{"compound": "gaseous ZrCl3I", "system": "name: trichloroiodozirconium", "method": "binary-encounter-Bethe (BEB) theory on G0W0 levels//ωB97X-D3(BJ)", "remark": "not checked against measurements", "Maxwellian EII rate coefficient at kT_e = 2 eV [m³/s]": 4.8e-16, "Maxwellian EII rate coefficient at kT_e = 3 eV [m³/s]": 4.4e-15, "Maxwellian EII rate coefficient at kT_e = 5 eV [m³/s]": 2.9e-14, "Maxwellian EII rate coefficient at kT_e = 10 eV [m³/s]": 1.5e-13}
{"compound": "corundum (Al2O3)", "system": "defect pair of a calcium-for-aluminum substitution and a fluorine-for-oxygen substitution, charge +1, spin 1/2, about C1 symmetry, nucleus: Ca with 5 O at 2.07 to 2.30 Å and 1 F at 2.10 Å, part of the defect, 4.06 Å from the atom with the most spin", "method": "PBEsol on HSE06 geometries", "Voronoi atomic spin population ρ [electrons]": 0.014}
{"compound": "N on Si's site near the interface of pseudomorphic Si0.75Ge0.25 on Si(001)", "system": "0.3 Å into the Si0.75Ge0.25 from interface 1, at a site bonded to 1 Ge + 3 Si", "method": "HSE06 hybrid DFT", "remark": "one site in one model; this method missed its lab check", "vertical transition level relative to the valence band maximum of Si0.75Ge0.25, q = +1 → 0 [eV]": 0.21, "ionic relaxation energy in charge state 0 after a vertical transition from charge state +1 [eV]": 0.17, "vertical transition level relative to the valence band maximum of Si0.75Ge0.25, q = 0 → +1 [eV]": -0.15, "ionic relaxation energy in charge state +1 after a vertical transition from charge state 0 [eV]": 0.19, "configuration-coordinate difference ΔQ between the +1 and 0 charge states [amu^½ Å]": 1.9}
{"compound": "surface decomposition of AlI3* to AlI2* + I* on the Al termination of NiAl(100)", "method": "harmonic transition-state theory on RPBE//rev-vdW-DF2", "remark": "it probably has a faster way to split", "decadic logarithm of the forward rate coefficient in s⁻¹ at 200 °C": 13.0, "decadic logarithm of the forward rate coefficient in s⁻¹ at 300 °C": 12.9, "decadic logarithm of the forward rate coefficient in s⁻¹ at 400 °C": 12.8, "log10 of the reactive sticking coefficient at 300 °C": 0.0}
{"compound": "monoclinic ZrO2", "space_group": "P2_1/c, no. 14", "system": "defect pair of a chlorine-for-oxygen substitution and the oxygen vacancy, charge +2, spin 1/2, on the O site with 3 Zr at a mean 2.09 Å and the O site with 3 Zr at a mean 2.09 Å, about C1 symmetry, nucleus: Zr with 5 O at 2.02 to 2.14 Å and 1 Cl at 2.43 Å, 3.61 Å from the atom with the most spin", "method": "DD-PBE0 on HSE06 geometries", "Voronoi atomic spin population ρ [electrons]": 0.143}
{"compound": "amorphous In-Ga-Zn-O (In:Ga:Zn = 1:3:6)", "system": "O atom (bonded to 1 In and 3 Zn at 1.96 to 2.11 Å), pristine, quenched model 7", "method": "r2SCAN with semicore states", "remark": "such values missed their lab check; a learned potential made the glass", "¹⁷O C_Q [MHz]": 1.16}
{"compound": "TiTaN2", "space_group": "I41/amd", "system": "Ga on Ti's site, an ordered alloy", "method": "r2SCAN meta-GGA", "remark": "not checked against measurements", "solution energy of Ga relative to bulk Ga and bulk Ti [eV]": 3.98}
{"compound": "amorphous In-Ga-Zn-O (In:Ga:Zn = 5:1:6)", "system": "O atom (neighbours In at 2.09 Å (which has 6 O), In at 2.12 Å (3 O), In at 2.17 Å (6 O); 3.52 Å from the defect) at an O vacancy with one H 2.7 Å away (charge -1; as H on metal; the missing O was bonded to 2 In and 2 Zn; the metals nearest to the vacant site are In at 1.7 Å, Zn at 1.9 Å, In at 2.0 Å, Zn at 2.7 Å and Ga at 3.6 Å)", "method": "r2SCAN meta-GGA", "remark": "such values missed their lab check; a learned potential made the glass; it may ionize in a larger cell; metals trap two of the electrons, and in HSE06 such forms are almost never as stable as charge +1", "¹⁷O C_Q [MHz]": 4.42, "electric field gradient asymmetry parameter": 0.26}
{"compound": "the reaction HfF* + H* → Hf* + HF* on Si-terminated HfSi(210) (axes b < c < a)", "method": "harmonic transition-state theory on rev-vdW-DF2", "remark": "this method missed its lab check on barriers; a lower minimum lies just before the saddle", "common logarithm of the rate constant of the forward reaction in s⁻¹ per site, at 200 °C and unit coverages": -15.3, "common logarithm of the rate constant of the forward reaction in s⁻¹ per site, at 300 °C and unit coverages": -10.4, "common logarithm of the rate constant of the forward reaction in s⁻¹ per site, at 400 °C and unit coverages": -6.9}
{"compound": "V_O + H near the Al2O3/GaN(0001) interface", "system": "4.8 Å from the Ga-face GaN (0001) interface (interface 1) into the amorphous Al2O3", "method": "HSE06 hybrid DFT", "remark": "one site in one model; the passivant doesn't stay bonded at the defect", "net spin moment of the cell at charge +3 [μB]": 0.00, "minimum bond length at the H atom (H–O bond), charge state +3 [angstrom]": 0.997, "atomic charge of H in the intrinsic atomic orbital basis, charge state +3 [e]": 0.38}
{"compound": "gaseous isopropylamine (iPrNH2)", "system": "C atom (bonded to 3 H and C; one of 2 alike), isolated gas-phase molecule", "method": "CCSD(T) with a fixed core hole on r2SCAN+rVV10 geometries", "C 1s core-level shift with respect to C bound to 4 H atoms in gaseous CH4 [eV]": -0.38}
{"compound": "a-InZnO (In:Zn = 1:2)", "system": "Zn atom (bonded to 5 O at 1.99 to 2.43 Å), pristine, quenched model 7", "method": "r2SCAN with semicore states", "remark": "such values missed their lab check; a learned potential made the glass", "QCC C_Q for Zn-67 [MHz]": 19.9}
{"compound": "Ta2AlC", "space_group": "P63/mmc", "system": "Mn migration by the interstitial mechanism", "method": "PBEsol on r2SCAN geometries", "remark": "not checked against measurements", "activation energy for migration within the (001) plane [eV]": 0.34, "Em (3D), upper bound [eV]": 5.77, "highest saddle-point energy along the Mn diffusion path relative to bulk Mn [eV]": 2.42}
{"compound": "pristine Ir(111) slab", "system": "band of the antisymmetric N-C stretch of CH3 bonded to N (mixed with the rock of CH3 bonded to N; the higher in wavenumber of 2 such; one mode per cell) at the reacting site before the step NMe2* + H* → HNMe2 (earlier: HNMe2 dissociates at a bond to H), simulation cell of 1.0 nm²", "method": "GGA-PBEsol", "remark": "such values missed their lab check in r2SCAN+rVV10", "harmonic vibrational wavenumber ν̃ [cm-1]": 1125}
{"compound": "the reaction CH3CH(CH3)OH* → CH3C(CH3)OH* + H* on Ru(0001) precovered with 1.3 PhEt per nm²", "system": "1.59 nm² cell, PhEt: ethylbenzene", "method": "harmonic transition-state theory on RPBE//rev-vdW-DF2", "remark": "any barrier to entering the layer is left out; may be too fast, as any rise to the separated fragments isn't counted", "log10(reaction probability per collision from the gas) at 300 °C, site blocking by the layer ignored": -14.8}
{"compound": "TaN", "space_group": "Fm-3m, no. 225", "system": "freestanding 0.43-nm-diameter nanowire oriented along the [100] direction, 6 atoms per unit cell, composition Ta3N3", "method": "RPBE on rescaled r2SCAN geometries", "remark": "this method missed its lab check on elements' work functions", "work function [eV]": 3.63}
{"compound": "WN", "space_group": "Pm-3m, no. 221", "system": "carbon interstitial, CH4 and H2 partial pressures of 1 bar each, compound formation neglected", "method": "RPBE on rescaled r2SCAN geometries", "remark": "not checked against measurements", "log10 of the carbon solubility (atoms per host atom) at 100 °C": -13.9, "log10 of the carbon solubility (atoms per host atom) at 400 °C": -5.8}
{"compound": "BAs", "space_group": "F-43m, no. 216", "system": "O_i at the 30° As-core Shockley partial, Burgers vector 1/6⟨112⟩, line along ⟨110⟩, glide plane (111), core structure: glide set, with its core atoms paired along the line, one defect per 13.5 Å of line", "method": "r2SCAN meta-GGA", "shortest bond length of O at the dislocation core in the 0 charge state [angstrom]": 1.40, "Löwdin Q(O), core site, charge state 0 [e]": -0.58, "distance r from the core center, most stable site, charge state 0 [angstrom]": 2.0, "Voronoi excess volume, before segregation, of its most favourable core site at charge 0 [%]": 5.7}
{"compound": "the reaction cyclo[CH(SiI2)CHCHCHCH]* → (Cp)* + SiI2* on Si/Ti-terminated C54-TiSi2(131) (axes a < b < c)", "method": "optB88-vdW//rev-vdW-DF2", "remark": "the same calculation in rev-vdW-DF2 missed its lab check", "activation energy (Ea) relative to the adsorbed reactant state [eV]": 0.69}
{"compound": "rock-salt PbSe", "space_group": "Fm-3m", "system": "N on Se's site", "method": "DD-RSH-CAM", "remark": "this method missed its lab check", "most positive stable charge state [e]": 0.00, "lower end of the stable charge-state range [e]": -1}
{"compound": "freestanding HfO2 membrane with (011) faces and 8 cation layers, derived from the centrosymmetric Pbcn polymorph", "system": "indexed in a 4.9 × 5.7 × 5.2 Å basis, double-sided H2O adsorption, 2 per side per 38 Å² cell", "method": "r2SCAN+rVV10", "remark": "not checked against measurements; sensitive to the arrangement of H", "average bond length d of OH with 2 cation neighbors on the lower-vacuum-level side [angstrom]": 2.11, "avg. Bader charge of 2-fold cation-coordinated OH on the slab face with lower E_vac [e]": -0.68}
{"compound": "IrSi", "space_group": "Pnma", "system": "Ti on Ir's site", "method": "r2SCAN meta-GGA", "q_Bader(Ti) [e]": 1.47, "Ti magnetic moment [μB]": 0, "relaxation volume ΔV_rel [Å³]": 2.8, "shortest titanium-silicon distance [angstrom]": 2.55, "shortest titanium-iridium distance [angstrom]": 2.72}
{"compound": "elementary step SiH3CH3* → CH3* + SiH3* over the Si termination of Mo3Si(110) in the presence of preadsorbed bromine (7.4 atoms/nm²)", "system": "A = 1.35 nm²", "method": "r2SCAN+rVV10//rev-vdW-DF2", "remark": "the same calculation in rev-vdW-DF2 missed its lab check on clean surfaces' barriers; it binds differently on the clean surface", "transition-state energy relative to that on the clean surface, both referenced to the gas phase [eV]": 1.68}
{"compound": "4H-SiC", "system": "defect pair of a magnesium-for-silicon substitution and an oxygen-for-carbon substitution, charge-state-specific ground-state geometry", "method": "HSE06 hybrid DFT", "remark": "not checked against measurements", "ε(0/-1) − E_VBM at ΔV/V = -1.5% (hydrostatic) [eV]": 3.057, "ε(0/-1) − E_VBM at ΔV/V = +1.5% (hydrostatic) [eV]": 2.926, "(0/-1) charge transition level above the VBM at -2% biaxial strain in the (001) plane [eV]": 2.929, "(0/-1) charge transition level above the VBM at +2% biaxial strain in the (001) plane [eV]": 2.891, "CTL (0/-1) from the valence band edge at -1% strain, [100] uniaxial loading, most favourable orientation [eV]": 2.915, "CTL (0/-1) from the valence band edge at +1% strain, [100] uniaxial loading, most favourable orientation [eV]": 2.947}